| formula | symmetry | functional | result |
|---|---|---|---|
| BiSb$_3$S$_2$Se$_2$Te$_2$ | No. 6 | HSE06+D3 | mean Sb–neighbor distance (6 nearest neighbors) 2.890 Å; mean Bi–neighbor distance (6 nearest neighbors) 2.949 Å |
| Sc5BiSb3Te | Cmcm | r2SCAN | mean Sb–neighbor distance (6 nearest neighbors) 2.951 Å |
| Bi2In2Sb2Se9 | C2/m | HSE06+D3 | mean Sb–neighbor distance (6 nearest neighbors) 2.871 Å |
| Sb$_2$Si$_2$O$_7$ | No. 12 | HSE06 | mean Sb–neighbor distance (6 nearest neighbors) 2.338 Å |
| LaSbO4 | C2/c | HSE06 | mean Sb–neighbor distance (6 nearest neighbors) 2.018 Å |
| Sc$_{10}$Bi$_3$Sb$_5$Te$_2$ | No. 38 | r2SCAN | mean Sb–neighbor distance (6 nearest neighbors) 2.955 Å |
| Au$_3$InBiSb | No. 38 | r2SCAN | mean Sb–neighbor distance (6 nearest neighbors) 2.927 Å |
| In$_4$Au$_8$Bi$_3$Sb | No. 42 | r2SCAN | mean Sb–neighbor distance (6 nearest neighbors) 2.846 Å |
| Bi$_3$SbSe$_4$Cl$_4$ | No. 8 | rVV10 | mean Sb–neighbor distance (6 nearest neighbors) 2.936 Å; mean Bi–neighbor distance (6 nearest neighbors) 2.921 Å |